DFT results

With PBEsol, we obtain for the band of the umbrella of CH3 bonded to C (mixed with the wag of CH2 bonded to C and N; 8 modes per cell) at the reacting site after the step O-H* + Hf(NEt2)4 → O-Hf(NEt2)3* + HNEt2 on hydroxylated (101) face of α-cristobalite SiO₂ with 4.9 OH nm⁻² present as single silanols (cell covering 1.6 square nanometres) (remark: not checked against measurements; the product may have lower forms; rough, from few k-points) an IR band intensity per simulation cell (sum over both field directions parallel to the surface) of 59 km/mol.